At the GGA-PBEsol level, the (010) surface of FePdSb4 in P21/c (12.7 Å film) (remark: doubtful: the cells may differ in a second way, such as a distortion that only some of them made, so their differences needn't come from the stated change) shows a surface energy σ of 0.62 J m⁻².

At the r²SCAN level, the (11-20) surface of Ca4N2ClI in R-3m (9.2 Å film) shows a surface energy σ of 0.83 J m⁻².

According to vdW-DF-cx, the (101̄0) facet of hexagonal Al₃RuSc₃Sn₂ in No. 189 (12.0 Å thick layer) (remark: doubtful: it includes the strain energy of another functional's geometry) has a surface energy σ of 1.40 J m⁻².

At the AM05 level, the (112̄0) facet of rhombohedral ordered Mg₀.₅Hg₀.₅I in No. 166 (8.2 Å thick layer) (remark: doubtful: it includes the strain energy of another functional's geometry) shows a surface energy σ of 0.12 J m⁻².

According to DFT-LDA, the (010) facet of orthorhombic S₃Sr in No. 41 (8.1 Å thick layer) (remark: doubtful: it includes the strain energy of another functional's geometry) has a surface energy σ of 0.39 J m⁻².

At the r²SCAN level, the (010) facet of monoclinic GeNi₂V in No. 11 (5.7 Å thick layer) shows a surface energy σ of 1.93 J m⁻².

At the r²SCAN+rVV10 level, the (100) facet of GdFeO3-type BiMnO₃ (11.2 Å thick layer) (remark: doubtful: it includes the strain energy of another functional's geometry) shows a surface energy σ of 0.96 J m⁻².

At the EAM (force field) level, the (110) facet of tetragonal Au₈Pd in No. 139 (12.2 Å thick layer) shows a surface energy σ of 1.04 J m⁻².